First-principles data

Crystal & Space group & Case & Method & Result \\
\hline
CuCo$_2$AlO$_4$ & C2/m, #12 & +2% biaxial strain in the (001) plane & PBE & d$_{max}$ from Al to its first coordination shell 1.900 Å; perpendicular strain ε$_⊥$ along the (001) normal -1.843 % \\
AlBN$_2$ & Cm, #8 & +1.5% uniaxial strain along [010] & PBEsol & d$_{max}$ from Al to its first coordination shell 2.129 Å; avg. transverse strain ε$_T$ -0.286 % \\
MgGaAlO$_4$ & Imma, #74 & +1.5% biaxial strain in the (001) plane & PBEsol & d$_{max}$ from Al to its first coordination shell 1.956 Å; perpendicular strain ε$_⊥$ along the (001) normal -1.774 % \\
InGa$_2$AlO$_6$ & Cm, #8 & +1% biaxial strain in the (010) plane & PBE & d$_{max}$ from Al to its first coordination shell 1.827 Å; perpendicular strain ε$_⊥$ along the (010) normal -0.562 % \\
YAlO3 & Imma & -1% biaxial strain in the (001) plane & PBEsol & d$_{max}$ from Al to its first coordination shell 1.896 Å; perpendicular strain ε$_⊥$ along the (001) normal 0.564 % \\
Ga2Al2SiO8 & C2/m & +1.6% biaxial strain in the (001) plane & PBE & d$_{max}$ from Al to its first coordination shell 2.034 Å; perpendicular strain ε$_⊥$ along the (001) normal -0.923 % \\
In$_4$AlN$_5$ & C2/m, #12 & +2% biaxial strain in the (001) plane & PBEsol & d$_{max}$ from Al to its first coordination shell 2.199 Å; perpendicular strain ε$_⊥$ along the (001) normal -1.434 % \\
Ta$_3$Al$_5$ & Pmmm, #47 & - & r2SCAN & d$_{max}$ from Al to its first coordination shell 2.994 Å \\